Calculated properties

Calculations on Cu4Ge4Nd3 (Immm) with r2SCAN yield a volumetric mass density of 7.86 g/cm^3, a ΔE vs. competing phases of 15 meV/atom and an electronic DOS g(E_F) of 0.21 per eV per atom. With r2SCAN+rVV10, we obtain for Pt6Si (P4/mmm) a volumetric mass density of 18.64 g/cm^3, an atomisation energy per atom of 6.24 eV atom⁻¹ and an electronic DOS g(E_F) of 0.741 per eV per atom. Calculations on Be3N3Ta (P-6m2) with r2SCAN yield a volumetric mass density of 7.51 g/cm^3, a ΔE vs. competing phases of 39 meV/atom and an atomisation energy per atom of 6.04 eV atom⁻¹. Calculations on ordered Ge0.125Si0.875C (F-43m) with r2SCAN+rVV10 yield a volumetric mass density of 3.61 g/cm^3, a ΔE vs. competing phases of 47 meV/atom and an atomisation energy per atom of 6.45 eV atom⁻¹. With r2SCAN, we obtain for orthorhombic perovskite O3SrZr (Pnma) a volumetric mass density of 5.43 g/cm^3, a ΔE vs. competing phases of -38 meV/atom and an atomisation energy per atom of 6.79 eV atom⁻¹. Experimentally, it has a density of 5.46 g/cm³ (orthorhombic-I perovskite, 298 K, theoretical density). With r2SCAN, we obtain for Cr2O6W (P-31m) a volumetric mass density of 7.13 g/cm^3, a ΔE vs. competing phases of 23 meV/atom and an atomisation energy per atom of 5.93 eV atom⁻¹. Experiment gives Cr2O6W (P42/mnm) a density of 6680 kg/m³. Calculations on Ag2CdO4Si (Pmn21) with r2SCAN+rVV10 yield a volumetric mass density of 6.34 g/cm^3, a ΔE vs. competing phases of 51 meV/atom and an atomisation energy per atom of 4.50 eV atom⁻¹. With r2SCAN, we obtain for Ba2CuPt4Sb3 (P-4m2) a volumetric mass density of 10.65 g/cm^3, a ΔE vs. competing phases of 27 meV/atom, an atomisation energy per atom of 4.61 eV atom⁻¹ and an electronic DOS g(E_F) of 0.43 per eV per atom. With r2SCAN, we obtain for N2OSi2 (Aea2) a volumetric mass density of 2.91 g/cm^3, a ΔE vs. competing phases of 9 meV/atom and an atomisation energy per atom of 6.17 eV atom⁻¹. Experimentally, N2OSi2 (orthorhombic, Cmc21) has a density of 2.81 g/cm³ (theoretical density). Calculations on N5TeZr4 (P-3m1) with PBEsol yield a volumetric mass density of 6.50 g/cm^3, a ΔE vs. competing phases of 109 meV/atom and an electronic DOS g(E_F) of 0.20 per eV per atom. Calculations on Sn3(SO4)2(SeO4)4 (P-1) with r2SCAN+rVV10 yield a volumetric mass density of 4.18 g/cm^3, a ΔE vs. competing phases of 37 meV/atom and an atomisation energy per atom of 4.02 eV atom⁻¹. Calculations on AuBr48Cu7TcTl23 (P-1) with r2SCAN+U+rVV10 yield a volumetric mass density of 6.41 g/cm^3, a ΔE vs. competing phases of 26 meV/atom and an electronic DOS g(E_F) of 0.11 per eV per atom. Calculations on GeLa2S (R-3m) (NSP calculation) with r2SCAN+rVV10 yield a volumetric mass density of 5.69 g/cm^3, an atomisation energy per atom of 5.55 eV atom⁻¹ and an electronic DOS g(E_F) of 0.713 per eV per atom. With r2SCAN+rVV10, we obtain for BiLa2Pb (Cmcm) a volumetric mass density of 8.26 g/cm^3, a ΔE vs. competing phases of 12 meV/atom, an atomisation energy per atom of 4.57 eV atom⁻¹ and an electronic DOS g(E_F) of 0.50 per eV per atom. With r2SCAN, we obtain for Co3Si (Pmmm) a volumetric mass density of 7.99 g/cm^3, a ΔE vs. competing phases of 11 meV/atom, an atomisation energy per atom of 4.94 eV atom⁻¹ and an electronic DOS g(E_F) of 0.61 per eV per atom. Calculations on Mn2N3Ta (Cmc21) with r2SCAN yield a volumetric mass density of 7.09 g/cm^3, a ΔE vs. competing phases of 11 meV/atom and an atomisation energy per atom of 5.68 eV atom⁻¹. With r2SCAN, we obtain for MgRuAl2 (Fm-3m) a volumetric mass density of 5.05 g/cm^3, a ΔE vs. competing phases of 259 meV/atom, an atomisation energy per atom of 4.11 eV atom⁻¹ and an electronic DOS g(E_F) of 0.57 per eV per atom. Calculations on BiNaS2 (Fd-3m) with r2SCAN+rVV10 yield a volumetric mass density of 5.25 g/cm^3, a ΔE vs. competing phases of -95 meV/atom and an atomisation energy per atom of 3.35 eV atom⁻¹. With HSE06, we obtain for Cu10Ge4NiZn (P21/m) a volumetric mass density of 8.54 g/cm^3 and a ΔE vs. competing phases of 37 meV/atom. With r2SCAN, we obtain for CSi (Pnma) a volumetric mass density of 3.14 g/cm^3 and an atomisation energy per atom of 6.37 eV atom⁻¹. In the lab, CSi (6H, P63mc) shows a density of 3.21 g/cm³. In the lab, CSi (β (cubic), F-43m) shows a cohesive energy of 6.34 eV per atom. With LDA, we obtain for N7Sc5Ti4 (C2/m) a volumetric mass density of 4.67 g/cm^3, a ΔE vs. competing phases of 10 meV/atom and an electronic DOS g(E_F) of 0.37 per eV per atom. With r2SCAN, we obtain for TiPt8 (I4/mmm) a volumetric mass density of 19.59 g/cm^3, a ΔE vs. competing phases of -38 meV/atom, an atomisation energy per atom of 6.06 eV atom⁻¹ and an electronic DOS g(E_F) of 0.97 per eV per atom. With r2SCAN+rVV10, we obtain for Br4Cd3I4Sn2Te (P-3m1) a volumetric mass density of 5.48 g/cm^3, a ΔE vs. competing phases of 34 meV/atom and an atomisation energy per atom of 2.52 eV atom⁻¹. Calculations on AsAu3S3 (R3c) with r2SCAN yield a volumetric mass density of 8.14 g/cm^3, a ΔE vs. competing phases of 25 meV/atom and an atomisation energy per atom of 3.26 eV atom⁻¹. With r2SCAN, we obtain for Al2HfSi (I4/mmm) a volumetric mass density of 6.66 g/cm^3, a ΔE vs. competing phases of 33 meV/atom, an atomisation energy per atom of 4.96 eV atom⁻¹ and an electronic DOS g(E_F) of 0.36 per eV per atom. Calculations on SrBeF4 (I41/a) with r2SCAN yield a volumetric mass density of 3.90 g/cm^3, a ΔE vs. competing phases of 17 meV/atom and an atomisation energy per atom of 5.41 eV atom⁻¹. With r2SCAN+rVV10, we obtain for BeF2 (R-3m) a volumetric mass density of 1.34 g/cm^3, a ΔE vs. competing phases of 38 meV/atom and an atomisation energy per atom of 5.37 eV atom⁻¹. In experiments on BeF2 (amorphous), the density is 1.986 g/cm³ (298 K). In experiments on BeF2 (phase not stated), the cohesive energy is 5.13 eV per atom (heats of formation). Calculations on Sr3BSbN2 (Pm-3m) with r2SCAN+rVV10 yield a volumetric mass density of 4.45 g/cm^3, a ΔE vs. competing phases of -12 meV/atom and an atomisation energy per atom of 4.81 eV atom⁻¹. With r2SCAN, we obtain for CsIrSi11Th4 (P-6m2) a volumetric mass density of 5.99 g/cm^3, a ΔE vs. competing phases of 167 meV/atom, an atomisation energy per atom of 5.31 eV atom⁻¹ and an electronic DOS g(E_F) of 0.48 per eV per atom. Calculations on BeAs2O6 (C2) with r2SCAN yield a volumetric mass density of 3.88 g/cm^3, a ΔE vs. competing phases of -4 meV/atom and an atomisation energy per atom of 4.59 eV atom⁻¹. With r2SCAN+rVV10, we obtain for FHfN (Pmmn) a volumetric mass density of 9.09 g/cm^3, a ΔE vs. competing phases of 85 meV/atom and an atomisation energy per atom of 6.96 eV atom⁻¹. Calculations on half-Heusler GeIrTa with BEEF-vdW yield a volumetric mass density of 13.50 g/cm^3 and a ΔE vs. competing phases of -91 meV/atom.